Simulation summary

When Sr$_2$GaBiSb (No. 59) is calculated with r2SCAN+rVV10, the nearest-neighbour bond length d(Ga–Sb) is 2.63 Å, the nearest-neighbour bond length d(Ga–Bi) is 2.79 Å and the nearest-neighbour bond length d(Sr–Sb) is 3.38 Å.
When CsK3Sb2O5 (Cm) is calculated with r²SCAN, the nearest-neighbour bond length d(Sb–O) is 1.91 Å, the nearest-neighbour bond length d(K–O) is 2.62 Å and the nearest-neighbour bond length d(Cs–O) is 3.02 Å.
When GdY$_2$Mg$_3$HgAl$_2$ (No. 38) is calculated with r²SCAN, the nearest-neighbour bond length d(Mg–Al) is 2.86 Å, the nearest-neighbour bond length d(Mg–Hg) is 2.88 Å, the nearest-neighbour bond length d(Y–Hg) is 3.13 Å and the nearest-neighbour bond length d(Gd–Hg) is 3.15 Å.
We ran r2SCAN+U on MgW$_4$O$_{12}$ (No. 111) and found that its nearest-neighbour bond length d(W–O) is 1.89 Å and its nearest-neighbour bond length d(Mg–O) is 2.22 Å.
When 2H-NbS2 (P63/mmc) is calculated with r2SCAN+rVV10, the nearest-neighbour bond length d(Nb–S) is 2.48 Å.
When CaY$_2$Sb$_2$ (No. 127) is calculated with r2SCAN+rVV10, the nearest-neighbour bond length d(Y–Sb) is 3.11 Å and the nearest-neighbour bond length d(Ca–Sb) is 3.15 Å.
When NbMo$_3$ (No. 123) is calculated with r²SCAN, the d$_{NN}$(Mo–Mo) is 2.76 Å and the nearest-neighbour bond length d(Nb–Mo) is 2.76 Å.
We ran r²SCAN on Sc3PdZn8 (R3m) and found that its d$_{NN}$(Zn–Zn) is 2.53 Å, its nearest-neighbour bond length d(Sc–Pd) is 2.90 Å and its nearest-neighbour bond length d(Sc–Zn) is 2.92 Å.
When Ca3ScIn12 (P4/mmm) is calculated with r²SCAN, the d$_{NN}$(In–In) is 3.18 Å, the nearest-neighbour bond length d(Sc–In) is 3.18 Å and the nearest-neighbour bond length d(Ca–In) is 3.28 Å.
We ran r²SCAN on LiLaGeO4 (Pbcn) and found that its nearest-neighbour bond length d(Ge–O) is 1.75 Å, its nearest-neighbour bond length d(Li–O) is 2.01 Å and its nearest-neighbour bond length d(La–O) is 2.41 Å.
When Cs$_2$BaSnO$_4$ (No. 82) is calculated with r2SCAN+rVV10, the nearest-neighbour bond length d(Sn–O) is 1.97 Å, the nearest-neighbour bond length d(Ba–O) is 2.51 Å and the nearest-neighbour bond length d(Cs–O) is 2.91 Å.
When KCdPu$_2$Br$_8$ (No. 10) is calculated with r2SCAN+rVV10, the nearest-neighbour bond length d(Cd–Br) is 2.74 Å, the nearest-neighbour bond length d(Pu–Br) is 2.92 Å and the nearest-neighbour bond length d(K–Br) is 3.15 Å.
We ran r²SCAN on PrNiGa$_2$ (No. 65) and found that its nearest-neighbour bond length d(Ni–Ga) is 2.39 Å and its nearest-neighbour bond length d(Pr–Ga) is 3.19 Å.
When HgSn$_3$SbAs (No. 11) is calculated with r2SCAN+rVV10, the nearest-neighbour bond length d(Sn–As) is 2.82 Å, the nearest-neighbour bond length d(Hg–Sn) is 2.92 Å and the nearest-neighbour bond length d(Hg–Sb) is 2.95 Å.
When Hf$_2$Pt$_9$In (No. 123) is calculated with r²SCAN, the nearest-neighbour bond length d(Hf–Pt) is 2.78 Å, the d$_{NN}$(Pt–Pt) is 2.81 Å and the nearest-neighbour bond length d(Pt–In) is 2.83 Å.
We ran r2SCAN+rVV10 on Y$_6$Sb$_3$AsS$_2$ (No. 12) and found that its nearest-neighbour bond length d(Y–As) is 2.88 Å, its nearest-neighbour bond length d(Y–S) is 2.88 Å and its nearest-neighbour bond length d(Y–Sb) is 3.02 Å.
We ran r²SCAN on CaYPS (No. 160) and found that its nearest-neighbour bond length d(Y–P) is 2.77 Å, its nearest-neighbour bond length d(Y–S) is 2.87 Å and its nearest-neighbour bond length d(Ca–P) is 2.88 Å.
When Tl$_2$CuF$_4$ (No. 139) is calculated with r²SCAN, the nearest-neighbour bond length d(Cu–F) is 1.88 Å and the nearest-neighbour bond length d(Tl–F) is 2.85 Å.
When PaNpO$_6$ (No. 139) is calculated with r²SCAN, the nearest-neighbour bond length d(Np–O) is 1.92 Å and the nearest-neighbour bond length d(Pa–O) is 1.97 Å.
We ran r²SCAN on Hf$_6$NiIr$_5$ (No. 71) and found that its nearest-neighbour bond length d(Hf–Ir) is 2.75 Å and its nearest-neighbour bond length d(Hf–Ni) is 2.77 Å.
When Sc$_4$NiRh$_2$Ga (No. 166) is calculated with r²SCAN, the nearest-neighbour bond length d(Sc–Ni) is 2.72 Å, the nearest-neighbour bond length d(Sc–Rh) is 2.73 Å and the nearest-neighbour bond length d(Sc–Ga) is 2.83 Å.
When Cu$_3$OF$_5$ (No. 2) is calculated with r²SCAN, the nearest-neighbour bond length d(Cu–O) is 1.85 Å and the nearest-neighbour bond length d(Cu–F) is 1.91 Å.
We ran r2SCAN+rVV10 on Pr$_6$CoBr$_{10}$ (No. 2) and found that its nearest-neighbour bond length d(Pr–Co) is 2.65 Å and its nearest-neighbour bond length d(Pr–Br) is 2.90 Å.
We ran r²SCAN on LaFeAl$_9$ (No. 194) and found that its nearest-neighbour bond length d(Fe–Al) is 2.45 Å and its nearest-neighbour bond length d(La–Al) is 3.27 Å.